First-principles data

When LaNiIn4 in Cmcm, No. 63 is calculated with r2SCAN, the axial strain εa (%) at a volume strain of 1% is 0.30, the percent change in lattice parameter b per 1% change in volume is 0.36 and the percentage change in lattice constant c for a volume change of 1% is 0.34.